Calculations on orthorhombic ordered AlSb<sub>0.75</sub>P<sub>0.25</sub> [Amm2] (chemically ordered, Imm2) with SevenNet-0 (machine-learned potential) yield a volume of 27.4 Å³/atom. With r²SCAN, we obtain for gallium(III) antimonide a bulk modulus of 54 GPa. Experiment gives GaSb (F-43m) a bulk modulus of 56 GPa (polycrystal, 298 K). With LDA, we obtain for trigonal TiAsCl [P3m1] a lowest optical phonon at the zone centre (negative if imaginary) of 153.8 cm⁻¹. Calculations on monoclinic AuCu<sub>3</sub>Sn<sub>4</sub> [C2] with r²SCAN yield a lattice constant a of 11.10 Å, a lattice constant b of 7.294 Å, a lattice constant c of 8.409 Å, a density of 9.082 g/cm³, a mean distance to the nearest neighbour of 2.604 Å and a β of the conventional cell of 112.2 °.